Computed values

The neutral point defect V_Si (site 1 of 3) in platinum nickel silicide Pt₉NiSi₅ (space group I4̄m2) (supercell size: 30 atoms, reference: pure elements) was studied in r²SCAN, where its defect formation energy equals 2.5 eV.
The neutral point defect V_Rh (next to 3 Ga, 4 La and 3 Rh) in intermetallic La₃Rh₄Ga₂ (space group C2/m) (supercell size: 27 atoms, reference: pure elements) was studied in HSE (remark: doubtful: it includes the strain energy of another functional's geometry), where its defect formation energy equals 1.6 eV.